[DFT (r2SCAN)] Ca1 O10 U2 W1 [No. 1]: bulk modulus B = 84 GPa
[DFT (r2SCAN)] Ag1 In1 Zr2 [No. 123]: magnetic moment = 0.00 μB per atom